First-principles data

| Formula | Space group | Case | Functional | Remark | Energy of substitution [eV] |
|---|---|---|---|---|---|
| Al3InAsSb3 | Amm2 | Ga substitutional on Al (next to 1 As and 3 Sb), site fraction 1/12 | hybrid DFT (HSE06) | doubtful: it includes the strain energy of another functional's geometry | 0.16 |
| Sn6SiO8 | I-4m2 | Ru substituting for Sn, 1 in 12 | hybrid DFT (HSE06) | doubtful: it includes the strain energy of another functional's geometry | 3.26 |